Simulation summary

According to r2SCAN ΔSCF, an O atom (neighbours Zn at 1.91 Å (which has 4 O), In at 2.09 Å (5 O), In at 2.21 Å (5 O), In at 2.46 Å (5 O); 2.91 Å from the defect) at an O vacancy holding one H (charge +1; as H on metal; the missing O was bonded to 3 In and 2 Zn; nearest metals Zn at 1.9 Å, In at 2.1 Å, In at 2.5 Å, In at 2.7 Å and Zn at 2.7 Å) in amorphous InZnO_x (In/Zn = 1/2) (remark: not checked against measurements; a learned potential made the glass; without the cell's charged background, about 0.2 eV higher per unit of positive charge) has a core-level O 1s binding-energy shift (relative to its element's mean in the defect-free film) of 0.10 eV.

At the ωB97M-V/SMD//B3LYP-D4 level, the third transition state in the aqueous cleavage of the Si-As bond of SiF3-AsH2 (a cluster model of arsenic-doped silicon) by water (3 further explicit waters, in pure water, associative path; at this point: Si-As breaks and 2 H transfers) shows a Si-As Wiberg bond order (bond to the leaving group) of 0.65, an intrinsic atomic orbital charge on the central Si of 1.85 e and an intrinsic atomic orbital charge on the leaving As of -0.01 e.

According to hybrid DFT (HSE06), the H_i–v_P center in cubic GaP (charge -1, spin 1/2, about Cs symmetry, nucleus: Ga with 1 H at 1.59 Å and 3 P at 2.35 to 2.38 Å, 3.75 Å from the atom with the most spin) (remark: the isotropic part lacks core polarization) has a principal ⁶⁹Ga hyperfine value (smallest in size) of 277 MHz, a principal ⁶⁹Ga hyperfine value (middle in size) of 279 MHz and a principal ⁶⁹Ga hyperfine value (largest in size) of 320 MHz.

According to RPBE//rev-vdW-DF2, Cu(P(CH3)3)Cp adsorbed on Cu(111) (remark: the same calculation in rev-vdW-DF2 missed its lab check) has a formation energy (against Cu(P(CH3)3)Cp(g)) of 0.12 eV.

According to r2SCAN+rVV10, a bilayer of GaSe-type Ga2SSe (Se-Ga-Ga-S from the bottom) on HfS2 in AbC CbbC stacking (sites lettered from the bottom, anions in capitals, strained to a common lattice) (remark: not checked against measurements) has an energy relative to AbC AccA stacking of 66.78 meV per unit cell, an interlayer spacing between the facing atomic planes of 3.739 Å and an electrostatic potential step (vacuum above minus below) of -109.5 mV.

At the r2SCAN+rVV10 level, the reaction Ga(C2H5)* + F* + C2H6(g) → Ga(C2H5)2* + HF(g) at a top Ga atom (originally bonded to 5 F) on a-GaF3 (1.39 nm² cell) (remark: not checked against measurements; a state may be metastable; one site of one small amorphous model) shows a reaction energy of the ligand's uptake of 1.88 eV.

According to r2SCAN-D4//ωB97X-D3(BJ) (ωB97X-V for some structures), an intermediate of the gas-phase ligand exchange Mo(N(CH3)2)4 + SiH2I2 → Mo(N(CH3)2)3I + SiH2IN(CH3)2 (singlet, with both the old and the new bonds) (remark: not checked against measurements) has an enthalpy at 298 K relative to the separated reactants of 2.5 kJ/mol.

At the hybrid DFT (HSE06) level, diffusion of interstitial tin in B1 MgO (path: the lowest for long-range travel, charge +4) (remark: not checked against measurements) shows a lowest principal value of the saddle's elastic dipole less the ground state's orientation average (positive if it expands the crystal) of -13.3 eV, a middle principal value of the saddle's elastic dipole less the ground state's orientation average (positive if it expands the crystal) of 17.0 eV and a highest principal value of the saddle's elastic dipole less the ground state's orientation average (positive if it expands the crystal) of 25.8 eV.